Y2ScAuC [P4/mmm] by r²SCAN → mean Bader charge (Y) 1.69 e, mean Bader charge (Sc) 1.53 e, mean Bader charge (Au) -2.55 e, mean Bader charge (C) -2.36 e
Pd6PtIn [C2/m] by r²SCAN → elastic constant (C11) 257 GPa, elastic constant (C12) 169 GPa, elastic constant (C13) 126 GPa, elastic constant (C22) 224 GPa, elastic constant (C23) 158 GPa, elastic constant (C33) 262 GPa
Sr3Pd4Bi4 [Immm] by r2SCAN+rVV10 → formation energy -0.70 eV per atom
La3Pd2Zn2Si4 [Immm] by r²SCAN → electrons per atom (filled shells, Zn 3d) 9.9, band centre from the Fermi level (filled shells, Zn 3d) -7.57 eV, electrons per atom (filled shells, Si 3p) 3.1, band centre from the Fermi level (filled shells, Si 3p) -2.88 eV
B6H10 [Cmc21] by r2SCAN+rVV10 → electron effective mass 1.50 electron masses
Hf3Pt4Bi2Sb2 [I-42m] by r²SCAN → electrons per atom (filled shells, Bi 6p) 3.6, band centre from the valence band top (filled shells, Bi 6p) -3.01 eV, electrons per atom (filled shells, Sb 5s) 1.6, band centre from the valence band top (filled shells, Sb 5s) -10.10 eV, electrons per atom (filled shells, Sb 5p) 3.5, band centre from the valence band top (filled shells, Sb 5p) -3.74 eV
Y2Mg3 [P4/mmm] by r²SCAN → elastic constant (C11) 57.2 GPa, elastic constant (C12) 33.7 GPa, elastic constant (C13) 34.8 GPa, elastic constant (C33) 61.8 GPa, elastic constant (C44) 42.4 GPa, elastic constant (C66) 42.5 GPa
NbV4Ga [Cmmm] by r²SCAN → log moment slope with log volume 6.30, hydrostatic bulk modulus 119 GPa